We ran r²SCAN+rVV10 on a P_S center (site 7 of 9) in Hf₃Zr₂S₉Se (P3m1) (sublattice concentration 1/27) and found that its net spin magnetization integrated over the cell is 0.998 Bohr magnetons and its maximum atom-resolved spin moment is 0.378 Bohr magnetons. When Au substituting for Pd in Hf2FePdCu2Al2 (Pmm2) (1 in 4) is calculated with MACE-MPA-0 (machine-learned potential), the substitutional energy is 0.61 eV. When a neutral Ti-on-Ta antisite in Ti2Ta2Co (I4/mmm) (25-atom cell, from the pure elements) is calculated with SOGGA (remark: doubtful: it includes the strain energy of another functional's geometry), the formation energy is -0.03 eV. We ran r2SCAN on the (100) surface plane of Rh₂InSn (I4/mmm) (4.4 Å slab) and found that its surface energy γ is 1.15 J/m2. When a Sn_V center in Ta₆VRu (I4/mmm) (sublattice concentration 1/4) is calculated with HSE06, the near-Fermi-level density of states (DOS, window half-width ≈ 0.4 eV) is 0.684 states/eV per atom. We ran HSE06 on a neutral W vacancy in Ta2WMo (F-43m) (32-atom cell, from the pure elements) (remark: doubtful: it includes the strain energy of another functional's geometry) and found that its formation energy is 4.59 eV. We ran MACE-MPA-0+D3(BJ) (machine-learned potential) on ThOI₂ (R3m) and found that its cell volume per atom is 28.4 Å3/atom. When a Ge_Si center (5-fold site) in Mg₅Si₃ (Fmmm) (sublattice concentration 1/12) is calculated with PBEsol, the substitutional energy is -0.21 eV. We ran PET-MAD-S 1.6 (machine-learned potential) on zinc-blende GaSb (F-43m) and found that its cell volume per atom is 28.9 Å3/atom. We ran HLE17 on the (010) surface plane of SrVO₃ (P2₁/m) (7.9 Å slab) (remark: doubtful) and found that its maximum atom-resolved spin moment is 1.010 Bohr magnetons. We ran HSE06 on the (001) surface plane of LiGaSi₂O₆ (C2/c) (7.4 Å slab) and found that its calculated Eg is 3.91 eV. We ran PBEsol on the (110) surface of NbV4Mn5 (P4/mmm) (4.1 Å film) (remark: doubtful) and found that its work function is 4.58 eV. We ran PBEsol on a Fe_Co center (site 3 of 3) in Co₃NiSi₄ (P4/mmm) (Fe doping level: 8.33%) and found that its near-Fermi-level density of states (DOS, window half-width ≈ 0.4 eV) is 0.655 states/eV per atom, its DOS spin polarization near EF is -14.74 %, its net spin magnetization integrated over the cell is 3.639 Bohr magnetons and its maximum atom-resolved spin moment is 0.890 Bohr magnetons. We ran r2SCAN on the (110) surface plane of CaY₂Cu (P4/mmm) (9.9 Å slab) and found that its surface energy γ is 0.81 J/m2. When L12 CrNi₃ is calculated with PBEsol, the elastic tensor component C44 is 159.6 GPa, the maximum atom-resolved spin moment is 2.019 Bohr magnetons, the isotropic Poisson ratio (VRH) is 0.280, the longitudinal sound speed in the polycrystalline material is 6.591 km/s, the aggregate shear-wave velocity VS is 3.644 km/s and the elastic Debye temperature θD is 548.9 K. We ran PET-MAD-S 1.6 (machine-learned potential) on Sr₄Pt₂Cd₆AlGa₇ (I4̄2m) (remark: doubtful: the cell and its end members may not have kept one structure) and found that its formation energy referenced to the P4̄m2 phases of Sr₂PtCd₃Ga₄ and Sr₂PtCd₃Al₄ is 3.248 meV atom⁻¹. When the (100) surface of AgAl (C2/m) (4.1 Å film) is calculated with HSE06 (remark: doubtful), the near-Fermi-level density of states (DOS, window half-width ≈ 0.2 eV) is 0.370 states/eV per atom. When Ca₂YAu₂AgIn₃ (Amm2) is calculated with HSE06, the calculated Eg is 0.00 eV. We ran r²SCAN+D3(BJ)-ATM on a P_O center in Ba₂PtInO₆ (Fm3̄m) (sublattice concentration 1/24) and found that its substitutional energy is 5.09 eV. When a 2D form of CuSe₂Cl (P2₁/c) (2L) is calculated with r²SCAN+D3(BJ), the mean nearest-neighbour distance is 2.281 Å, the distance between the outermost atomic planes is 7.954 Å and the average spacing between adjacent layers is 5.086 Å. When a Sn_Ga center in Sr₃Ir₄Ga₄ (I4̄2m) (sublattice concentration 1/12) is calculated with PBEsol, the near-Fermi-level density of states (DOS, window half-width ≈ 0.4 eV) is 0.557 states/eV per atom. We ran PBEsol+D3 on a Se_Te⁰ center (site 1 of 3) in a sheet of InGa₅Te₃Se₃ (supercell size: 36 atoms) and found that its EA is 3.74 eV. We ran HSE06 on GaGe3C3N (Pm) and found that its average nearest-neighbor distance around Ge (CN = 4) is 1.955 Å. We ran LAK on RbPt₂Se₃ (R3̄m) (remark: doubtful: it includes the strain energy of another functional's geometry) and found that its enthalpy of formation is -0.80 eV/atom.